At the r²SCAN-D4//ωB97X-D3(BJ) level, gaseous OH (name: hydroxyl radical) (remark: this method's mean absolute error is over its lab check's limit) shows an adiabatic electron affinity (AEA) of 1.61 eV.
At the B2GP-PLYP-D3(BJ)//ωB97X-D3(BJ) level, gaseous GaMe3 (name: trimethylgallium (TMGa)) (remark: not checked against measurements; the ion is at best metastable) shows an adiabatic electron affinity (AEA) of -0.18 eV and a negative-ion vertical detachment energy of 0.57 eV.
According to PBE0-D3(BJ)//ωB97X-D3(BJ), gaseous AlCpMe2 (name: (cyclopentadienyl)dimethylaluminium) (remark: not checked against measurements; the ion is at best metastable) has an adiabatic electron affinity (rearranged anion) of 0.05 eV and an anion VDE (rearranged anion structure) of 1.14 eV.
According to PBE0-D3(BJ)//ωB97X-D3(BJ), gaseous Al(acac)2 (name: bis(acetylacetonato)aluminium) (remark: not checked against measurements; a ground state's spin is unsure) has an adiabatic electron affinity (AEA) of 1.13 eV and a negative-ion vertical detachment energy of 1.10 eV.